| Crystal | Symmetry | Case | Functional | Work function [eV] |
|---|---|---|---|---|
| InTi<sub>2</sub> (11-20) | P6<sub>3</sub>/mmc | 4.7-Å-thick slab | DFT-HSE06 | 4.21 |
| ZnRu<sub>2</sub>La<sub>6</sub> (010) | C2/m | 10.5-Å-thick slab | DFT-r2SCAN | 2.91 |
| Fe<sub>5</sub>As (010) | Cmmm | 17.8-Å-thick slab | DFT (LDA) | 5.02 |
| RbO2F2 | C2/m | (100) surface, 10.0 Å film | DFT-PBEsol | 5.89 |
| Pd5Sn | R32 | (10-10) surface, 6.9 Å film | HSE12s | 4.72 |
| Mo<sub>3</sub>Nb<sub>2</sub>Ta (010) | Cmmm | 9.2-Å-thick slab | HISS+SOC | 4.82 |
| Y5Ir4Ni | P4/mmm | (110) surface, 7.1 Å film | DFT-PBEsol | 3.78 |
| Hf<sub>3</sub>O (11-20) | P6<sub>3</sub>22 | 13.8-Å-thick slab | HISS | 3.41 |
| Pd<sub>4</sub>SrSi<sub>2</sub> (001) | P4<sub>2</sub>/mnm | 5.6-Å-thick slab | DFT-HSE06 | 3.72 |
| NiRuSi (100) | Pnma | 8.2-Å-thick slab | DFT (LDA) | 4.65 |
| MoCr | Pm-3m | (110) surface, 10.5 Å film | DFT-HSE06 | 4.73 |
| VCu2 | P6/mmm | (10-10) surface, 7.2 Å film | DFT-HSE06 | 4.98 |